{"formula": "TlSbPF", "sg": "R3m, rhombohedral", "case": "+1.5% axial strain along [1-100] at fixed cross-section", "xc": "rev-vdW-DF2", "mean NN distance [Å]": 2.609, "minimum first-shell distance around F [Å]": 2.581, "maximum first-shell bond length around fluorine [Å]": 2.590}
{"formula": "ReWS₄", "case": "2D sheet", "xc": "r²SCAN", "mean NN distance [Å]": 2.388, "vertical height h between the lowest and highest atoms [Å]": 3.144, "a-axis lattice constant [Å]": 3.237, "length of lattice vector b [Å]": 5.518, "average nearest-neighbor distance at the 6-coordinate W site [Å]": 2.413}
{"formula": "Sn₃TiS₇Se", "sg": "P3m1, trigonal", "case": "-4.5% axial strain along [11-20] at fixed cross-section", "xc": "rev-vdW-DF2", "mean NN distance [Å]": 2.530, "minimum first-shell distance around Ti [Å]": 2.425, "maximum first-shell bond length around titanium [Å]": 2.527}
{"formula": "Nb₂PdS₆", "case": "2D sheet, under an in-plane biaxial strain of +2.4%", "xc": "PBE", "mean NN distance [Å]": 2.429, "vertical height h between the lowest and highest atoms [Å]": 3.572, "minimum first-shell distance around Nb [Å]": 2.504, "maximum first-shell bond length around niobium [Å]": 2.640}
{"formula": "AgP₂BiSe₆", "case": "2D sheet, under an in-plane biaxial strain of +3%", "xc": "PBE", "mean NN distance [Å]": 2.373, "vertical height h between the lowest and highest atoms [Å]": 3.519, "minimum first-shell distance around Se [Å]": 2.220, "maximum first-shell bond length around selenium [Å]": 2.221}
{"formula": "ordered Sn₀.₅Ge₀.₅Se", "case": "2D sheet", "xc": "rev-vdW-DF2", "mean NN distance [Å]": 2.617, "vertical height h between the lowest and highest atoms [Å]": 8.424, "minimum first-shell distance around Sn [Å]": 2.746}
{"formula": "Co₃N₄", "sg": "F-43m, cubic", "case": "constrained to the Co₃O₄ lattice", "xc": "PBE", "remark": "doubtful", "mean NN distance [Å]": 1.880, "average nearest-neighbor distance at the 4-coordinate N site [Å]": 1.940}
{"formula": "HfSSe", "sg": "P3m1, trigonal", "case": "+6.75% [1-100]/[0001] shear strain", "xc": "PBE+D3(BJ)", "mean NN distance [Å]": 2.577, "minimum first-shell distance around S [Å]": 2.535, "maximum first-shell bond length around sulfur [Å]": 2.539}
{"formula": "orthorhombic magnesium silicon nitride", "case": "under biaxial strain of +1.6% in the (001) plane, other dimensions fixed", "xc": "PBE", "mean NN distance [Å]": 1.851, "minimum first-shell distance around Mg [Å]": 2.104, "maximum first-shell bond length around magnesium [Å]": 2.163}
{"formula": "La3NbO7", "sg": "Cmcm", "case": "+2.4% uniaxial strain along [100], other dimensions held", "xc": "r²SCAN", "mean NN distance [Å]": 2.170, "minimum first-shell distance around O [Å]": 2.003, "maximum first-shell bond length around oxygen [Å]": 2.460}
{"formula": "Al₂GaCaAs", "sg": "P3m1, trigonal", "case": "-3% axial strain along [0001] at fixed cross-section", "xc": "PBE", "mean NN distance [Å]": 2.635, "minimum first-shell distance around Ca [Å]": 2.979, "maximum first-shell bond length around calcium [Å]": 3.058}
{"formula": "Cu2ZnSnS4", "sg": "I-4", "case": "+3.38% shear strain between [100] and [001]", "xc": "PBE", "mean NN distance [Å]": 2.341, "minimum first-shell distance around Sn [Å]": 2.462, "maximum first-shell bond length around tin [Å]": 2.480}